Al (space group Fm-3m), in shear on (111) along [1-10], other stresses relaxed; DFT (r2SCAN) (remark: not checked against measurements; approximate; only a few wavevectors were tested); ideal strength (true stress, limited by phonon instability): 4.49 GPa; engineering shear strain γ at first instability: 15.2 %